Calculated properties

Formula & Space group & System & Functional & Remark & Result \\
\hline
TaSi & Pnma, no. 62 & -0.5% uniaxial strain along [001] & r²SCAN & - & volume 15 Å³/atom \\
Sn3Ge2S10 & P-3m1 & -2.4% biaxial strain in the (0001) plane & vdW-DF3-opt1 & - & volume 21 Å³/atom \\
Mg2Zn3Al & R-3m & +1.6% biaxial strain in the (0001) plane, other dimensions held & AM05 & - & density of states within about 0.2 eV of the Fermi level 0.331 states/eV per atom \\
MgCdHg2S4 & I-42m & - & SOGGA11 & - & hole mass (harmonic mean over directions) 0.474 m_e \\
YNaSSe & Cmmm, no. 65 & - & HSE06 & - & formation energy -1.9 eV/atom \\
Ti$_3$TaIn$_2$ & P-3m1, no. 164 & - & PBEsol & - & elastic constant C33 237.2 GPa; elastic constant C44 61.08 GPa; Drude plasma energy (mean over directions) 2.689 eV; Drude plasma energy (in the basal plane) 2.793 eV; Drude plasma energy (along c) 2.468 eV; resistivity times mean free path, ρλ (mean over directions) 19.36 10⁻¹⁶ Ω m² \\
ZnSnBi$_2$ & I-42d, no. 122 & - & PET-OMat-S (machine-learned potential) & without LO-TO splitting & highest zone-center phonon 160 cm-1 \\
Cs$_2$Sn$_2$Te$_5$S & P1, no. 1 & - & PET-OMat-S (machine-learned potential) & - & shear modulus (Hill average) 4.59 GPa; Young's modulus (Hill average) 11.77 GPa; highest zone-centre vibration of the computed cell 293.1 cm⁻¹; energy of mixing from CsSnS3 and CsSnTe3 in the P-1 structure 17.12 meV/atom; Poisson's ratio (Hill average) 0.283; longitudinal speed of sound in a polycrystal 1.851 km/s \\
NiPt2Co & P4/mmm & - & PBEsol & doubtful: the cell and its end members may not have kept one structure & energy of mixing from Ni3Co and Pt3Co in the Pm-3m structure -44.27 meV/atom \\
TaMo$_2$ & Cmcm, no. 63 & - & EAM (force field) & - & lowest optical phonon at the zone centre (negative if imaginary) 94.96 cm⁻¹ \\
TiAl3-type TaPd$_3$ & - & +2.4% uniaxial strain along [100] & WC & - & calculated band gap 0.0 eV \\
Ta2VCrCo2 & C2/m & - & PET-OMat-S (machine-learned potential) & - & lowest optical phonon at the zone centre (negative if imaginary) 89.57 cm⁻¹ \\
SiGe$_4$C & P3m1, no. 156 & at 6 GPa & HISS & without LO-TO splitting & highest zone-center phonon 720 cm-1 \\
MnRuPdAl & F-43m, no. 216 & on the lattice of MnRuNiAl & LDA & - & magnetic moment 1.0 μB/atom \\
Zr$_5$Al$_2$ & C2/m, no. 12 & at 6 GPa & r²SCAN & - & lowest optical phonon at the zone centre (negative if imaginary) 111.2 cm⁻¹ \\
NiTiAl$_2$ & P3m1, no. 156 & - & HSE12+SOC & - & volume 15 Å³/atom \\
ScHf4Cu & P4/mmm & - & PET-MAD-S 1.6 (machine-learned potential) & - & bulk modulus 80 GPa \\
CoSiN2 & P63/mmc & on the lattice of CoCN2 & r²SCAN & without LO-TO splitting & highest zone-center phonon 1364 cm-1 \\
Ta2W2Ag & I4/mmm & on the lattice of Ta2W2Ru & PBEsol & without LO-TO splitting & highest zone-center phonon 205 cm-1 \\
Mg$_2$SnPbS$_2$Se$_2$ & Cm, no. 8 & - & r²SCAN & - & formation energy -1.0 eV/atom \\
Na$_2$LiWO$_3$F$_3$ & R3, no. 146 & - & r2SCAN+D3(BJ) & doubtful & hole mass (harmonic mean over directions) 5.399 m_e \\
KRbCdFCl3 & Imm2 & - & PBEsol & doubtful: the cell and its end members may not have kept one structure & energy of mixing from Rb2CdFCl3 and K2CdFCl3 in the Immm structure 0.465 meV/atom \\
BaZnBiH & P3m1, no. 156 & - & r2SCAN-L & - & formation energy -0.7 eV/atom \\
Ru$_2$PtAl$_3$ & Cmmm, no. 65 & - & PBEsol & - & volume 13 Å³/atom \\
FeMn$_4$ & I4/m, no. 87 & at 8 GPa & PET-OMat-S (machine-learned potential) & - & highest zone-centre vibration of the computed cell 286.4 cm⁻¹ \\
Ti$_2$CoAl$_8$ & P4/mmm, no. 123 & - & r²SCAN & - & resistivity from phonons at 300 K (in the basal plane) 14.49 μΩ cm; resistivity from phonons at 300 K (along c) 36.22 μΩ cm; electron-phonon coupling constant λ 0.322; electrons' mean free path at 300 K 10.45 nm \\
Ta$_4$CN$_3$ & P2/m, no. 10 & - & BEEF-vdW & - & density of states within about 0.2 eV of the Fermi level 0.308 states/eV per atom \\
RuLaBa2O6 & No. 148 & +2% strain along the [11-20] axis, no transverse cell relaxation & PBEsol+DMFT & not the ground state & largest lasting moment of a d shell in the paramagnet 2.404 μB; largest instantaneous moment of a d shell 2.711 μB \\
W$_2$SiGe$_3$ & C2, no. 5 & on the lattice of Ti2SiGe3 & SCAN & - & density of states within about 0.2 eV of the Fermi level 0.367 states/eV per atom \\
PbBiF$_5$ & C2/c, no. 15 & - & PBEsol & - & density 5.790 g/cm³; mean distance to the nearest neighbour 2.267 Å; lattice constant a 10.13 Å; lattice constant b 7.377 Å; lattice constant c 8.676 Å; β of the conventional cell 115.2 ° \\
Hf4CN & I-4m2 & - & PBEsol & - & resistivity at 300 K 25 μΩ cm \\
La$_2$Ni$_2$AsP & P-6m2, no. 187 & - & LDA & - & formation energy -1.2 eV/atom \\